First-principles data

Q: What does DFT (r2SCAN) give for Rb2TlInO4 in P2/m?
A: The unit-cell edge length a is 5.932 angstrom, the b is 3.416 angstrom and the c lattice constant is 6.705 angstrom.

Task: estimate the DFT (r2SCAN) result for Cu on the Zn site (CuZn) (next to 4 Ru and 8 Zn) in Ru-Ag-Zn compound RuAg2Zn5 in #12 (1 in every 20 substituted).
Answer: unit-cell edge length a 5.527 angstrom, b 5.522 angstrom, c lattice constant 8.067 angstrom, average distance from the dopant site to its 12 nearest neighbors 2.656 angstrom and volume change per atom -0.291 %

Q: What does DFT (r2SCAN) give for V6WSi (vanadium tungsten silicide) in #200?
A: The unit-cell edge length a is 4.758 angstrom.

Task: estimate the hybrid DFT (HSE06) result for chalcopyrite CuInS2 in #122.
Answer: unit-cell edge length a 5.546 angstrom, c lattice constant 11.19 angstrom, density 4.682 g/cm^3, mean NN distance 2.377 angstrom and mean nearest-neighbour (NN) distance of sulfur for a coordination number of 4 2.410 angstrom
Experimentally, it has a = 5.528, c = 11.08 Å (chalcopyrite, 298 K) and a density of 4.73 g/cm³ (tetragonal).

Q: What does DFT (r2SCAN) give for vanadium on the W site (7-fold site) in MoW2O8 (molybdenum tungsten oxide) in #38 (1 in every 6 substituted)?
A: The unit-cell edge length a is 3.758 angstrom, the b is 6.507 angstrom, the c lattice constant is 10.17 angstrom, the average distance from the dopant site to its 7 nearest neighbors is 2.035 angstrom and the volume change per atom is -0.815 %.

Task: estimate the DFT (r2SCAN) result for Y on the Ba site (YBa) (22-fold site) in Ba3In2O6 (barium indium oxide) in #139 (1 in every 9 substituted).
Answer: unit-cell edge length a 4.242 angstrom, c lattice constant 21.14 angstrom, avg. dopant–NN distance 2.173 angstrom and volume change per atom -0.520 %

Q: What does DFT (r2SCAN) give for SrPtGa2Si (strontium platinum gallium silicide) in #42?
A: The unit-cell edge length a is 6.104 angstrom, the b is 6.114 angstrom, the c lattice constant is 10.60 angstrom, the density is 7.557 g/cm^3, the mean NN distance is 2.613 angstrom and the mean nearest-neighbour (NN) distance of gallium for a coordination number of 8 is 2.831 angstrom.

Task: estimate the DFT (PBEsol) result for Ni on the Pt site (NiPt) (6-fold site) in Pt3Se4 (platinum selenide) in #141 (1 in every 12 substituted).
Answer: unit-cell edge length a 7.359 angstrom, c lattice constant 10.44 angstrom, average distance from the dopant site to its 6 nearest neighbors 2.416 angstrom and volume change per atom -1.397 %

Task: estimate the DFT (r2SCAN) result for pilsenite (Bi4Te3).
Answer: unit-cell edge length a 4.469 angstrom and c lattice constant 43.64 angstrom
Experimentally, it has a = 4.43, c = 41.87 Å (laitakarite type).

Task: estimate the r²SCAN+D3(BJ) result for HSbS2 in #2.
Answer: unit-cell edge length a 3.898 angstrom, b 5.933 angstrom and c lattice constant 7.546 angstrom

Q: What does DFT (r2SCAN) give for La substituting for Sr (site 3 of 3) in BaSr7Ti8O24 in Pm-3m (1 in 7)?
A: The unit-cell edge length a is 7.854 angstrom and the volume change per atom is 0.225 %.

Task: estimate the DFT (r2SCAN) result for Sb on the Sn site (SbSn) (site 3 of 4) in SnSi2 (tin silicide) in #6 (1 in every 8 substituted).
Answer: unit-cell edge length a 7.176 angstrom, b 4.122 angstrom, c lattice constant 9.961 angstrom, average distance from the dopant site to its 4 nearest neighbors 2.687 angstrom and volume change per atom 0.038 %